DFT results

Sn4TeSe7 (R3m), temperature: 900, bands: hse06 by Boltzmann transport with scattering in proportion to the density of states (r2SCAN's bands fitted to HSE06's, with spin-orbit coupling) → Seebeck coefficient without doping at 900 K, with scattering in proportion to the density of states -307 μV/K
TlBiS4 (Ibca), temperature: 900, bands: hse06 by Boltzmann transport with scattering in proportion to the density of states (r2SCAN's bands fitted to HSE06's, with spin-orbit coupling) → Seebeck coefficient without doping at 900 K, with scattering in proportion to the density of states 284 μV/K
ScSiTe3 (R-3), temperature: 900, bands: hse06 by Boltzmann transport with scattering in proportion to the density of states (r2SCAN's bands fitted to HSE06's, with spin-orbit coupling) → Seebeck coefficient without doping at 900 K, with scattering in proportion to the density of states 371 μV/K